| crystal | space group | theory | result |
|---|---|---|---|
| Ca3SbTe | Cmce | r²SCAN+rVV10 | mean Bader charge (Ca) 1.35 e; mean Bader charge (Sb) -2.08 e; mean Bader charge (Te) -1.57 e |
| Y3Ag2Ge4 | C2/m | DFT-r2SCAN | mean Bader charge (Y) 1.70 e; mean Bader charge (Ag) -0.71 e; mean Bader charge (Ge) -0.92 e |
| C10H11Cl4GaN2 | Cmc2_1 | r²SCAN+rVV10 | mean Bader charge (N) -1.36 e; mean Bader charge (H) 0.14 e; mean Bader charge (Ga) 1.65 e; mean Bader charge (C) 0.20 e; mean Bader charge (Cl) -0.63 e |
| PdAgZn4 | C2/m | DFT-r2SCAN | mean Bader charge (Pd) -0.60 e; mean Bader charge (Ag) -0.31 e; mean Bader charge (Zn) 0.23 e |